Computed values

ScCuAl2 (space group P4/mmm, No. 123) was studied in HISS, where its calculated bandgap energy equals 0.00 eV. Within DFT (PBEsol), SrZnSi2N4 (space group I-4, No. 82) (same cell size and shape as CaZnSi2N4) is found to have a calculated bandgap energy of 2.27 eV. BaZnCd3 (space group I4mm, No. 107) (same cell size and shape as BaZnIn3) was studied in HISS, where its calculated bandgap energy equals 0.00 eV. Within HSE06 hybrid DFT, CaIrSn (space group P4/nmm, No. 129) (1.5 GPa) is found to have a calculated bandgap energy of 0.00 eV.